{"compound": "hexagonal InZnTi4N2", "space_group": "P-6m2, hexagonal", "system": "-3% [1-100] uniaxial strain, lateral dimensions fixed", "method": "r2SCAN", "nearest-neighbor distance averaged over all atoms [angstrom]": 2.250, "shortest center-to-vertex distance in the N coordination polyhedron [angstrom]": 2.045, "maximum first-shell bond length around nitrogen [angstrom]": 2.080}